{"formula": "(010) BaCaSn surface", "sg": "Pnma, orthorhombic", "case": "10.5 Å thick film", "xc": "HSE06", "ionisation energy [eV]": 3.1}
{"formula": "americium(III) chloride (AmCl3)", "sg": "P63/m, hexagonal", "case": "(0001)-oriented surface, 4.1 Å thick film", "xc": "HSE06", "ionisation energy [eV]": 8.0}
{"formula": "(100) ordered In0.8Al0.2As surface", "sg": "I-4, tetragonal", "case": "9.5 Å thick film", "xc": "PBEsol", "ionisation energy [eV]": 4.7}
{"formula": "(001) ordered KTe0.5Se1.5 surface", "sg": "P21/c, monoclinic", "case": "18.8 Å thick film", "xc": "GAM", "ionisation energy [eV]": 5.1}
{"formula": "(10-10) CaSn2Te3 surface", "sg": "P-3m1, trigonal", "case": "11.6 Å thick film", "xc": "WC", "ionisation energy [eV]": 4.8}
{"formula": "SnPtO4", "sg": "Cmmm", "case": "(010) surface, 9.9 Å film", "xc": "HSE06", "ionisation energy [eV]": 6.9}
{"formula": "Mg2MnI6", "case": "sheet", "xc": "r2SCAN", "ionisation energy [eV]": 6.3}
{"formula": "HfPtS3Se", "sg": "Pm, monoclinic", "case": "sheet, 1L nanosheet", "xc": "HSE03", "remark": "doubtful", "ionisation energy [eV]": 6.5}